Computed values

formula, space group, method, result
Sc2NbSi2, "P4/mbm, No. 127", hybrid DFT (HSE06), computed band gap 0.00 eV
CdCuOS, "P4/nmm, No. 129", DFT-PBEsol, volume 15.8 Å³/atom